Computed values

We ran r2SCAN+rVV10 on tetrakis(dimethylamido)hafnium adsorbed on a full inhibitor layer of 1-hexyne (bound by BuCCH + OH* → C6H9* + H2O; 5.0 per nm²) on amorphous HfO2 surface bearing 6.7 OH groups per nm² (cell footprint 1.19 nm²) (remark: one patch of a glass that a learned potential made) and found that its closest Hf···H contact, Hf of the molecule to H of an inhibitor is 3.28 Å, its height of the precursor Hf atom above the topmost heavy atom of the undisturbed layer is 0.9 Å and its net Bader charge of the adsorbed molecule is 0.03 e.